DFT results

[r2SCAN+U] LiMnPO4 (Cmcm): swelling with the Li, against the emptied crystal = 10.5 %, mean voltage for removing all the Li = 3.59 V, mean binding energy of the Li = 3.59 eV per atom, energy above rivals with all the Li removed = -47 meV per atom, energy above rivals once emptied of Li = -47 meV per atom